First-principles data

ScAuAl in P-62m was studied in LDA, where its density of states N(E) averaged over approximately EF ± 0.2 eV equals 0.347 states/eV per atom. Within HSE03, YScS in P4/nmm is found to have a density of states N(E) averaged over approximately EF ± 0.2 eV of 0.517 states/eV per atom. TiPd in P4/nmm (in the TiAg lattice) was studied in PBEsol, where its density of states N(E) averaged over approximately EF ± 0.2 eV equals 1.160 states/eV per atom and its mean Fermi velocity ⟨vF⟩ equals 2.301 10⁵ m/s. Within MS1, Al4NbGa3 in I4/mmm (in the Zr4NbGa3 lattice) is found to have a density of states N(E) averaged over approximately EF ± 0.2 eV of 0.426 states/eV per atom. Ir5Au in Cmmm was studied in PBEsol, where its density of states N(E) averaged over approximately EF ± 0.2 eV equals 1.265 states/eV per atom. Ca5Au4In in P4/mmm was studied in WC, where its density of states N(E) averaged over approximately EF ± 0.2 eV equals 0.664 states/eV per atom. Within r2SCAN, TaTiNb4Ge4 in P4/m (+0.75% biaxial strain in the (110) plane) is found to have a density of states N(E) averaged over approximately EF ± 0.2 eV of 0.506 states/eV per atom, an E_strained − E_unstrained of 1.851 meV/atom and a mean in-plane stress (negative in compression) of 2.507 GPa. Within r2SCAN, MnBi2FeO6 in R-3 is found to have a density of states N(E) averaged over approximately EF ± 0.2 eV of 0.232 states/eV per atom, a spin polarisation in the vicinity of the Fermi level of -54.79 % and a maximum atom-resolved spin moment of 3.600 Bohr magnetons. Within rVV10, Au2ClF3 in C2 (shear strain of +5.4% between the [001] and [010] directions) is found to have a density of states N(E) averaged over approximately EF ± 0.2 eV of 0.360 states/eV per atom, an E_strained − E_unstrained of 0.261 meV/atom and a shearing stress of 0.192 GPa. Within r2SCAN, V5Ru4Co in P4/mmm (-2.25% biaxial strain in (001), no Poisson relaxation) (remark: doubtful: the average over energy may be far from the value at the Fermi level itself, and can even change the other way) is found to have a density of states N(E) averaged over approximately EF ± 0.2 eV of 0.965 states/eV per atom. Within LAK, Mo3Cr2 in P4/mmm (-1.2% uniaxial strain along [001]) is found to have a density of states N(E) averaged over approximately EF ± 0.2 eV of 0.499 states/eV per atom. Within HSE06, IrPtCu2Al2 in Fmm2 is found to have a density of states N(E) averaged over approximately EF ± 0.2 eV of 0.355 states/eV per atom. ReCl6 (rhenium hexachloride) in P-31m (+1% equibiaxial strain in (0001)) was studied in TASK, where its density of states N(E) averaged over approximately EF ± 0.2 eV equals 0.512 states/eV per atom, its spin polarisation in the vicinity of the Fermi level equals 100 % and its maximum atom-resolved spin moment equals 1.128 Bohr magnetons. CmSe2 in Fm-3m was studied in PBEsol+U, where its density of states N(E) averaged over approximately EF ± 0.2 eV equals 0.806 states/eV per atom, its mean Fermi velocity ⟨vF⟩ equals 4.607 10⁵ m/s, its spin polarisation in the vicinity of the Fermi level equals -13.06 % and its maximum atom-resolved spin moment equals 6.820 Bohr magnetons. Within r²SCAN+rVV10, Mg4Pd2GaAl in P-6m2 is found to have a density of states N(E) averaged over approximately EF ± 0.2 eV of 0.302 states/eV per atom. BiAlPAs in Pmm2 was studied in r2SCAN, where its density of states N(E) averaged over approximately EF ± 0.2 eV equals 0.251 states/eV per atom.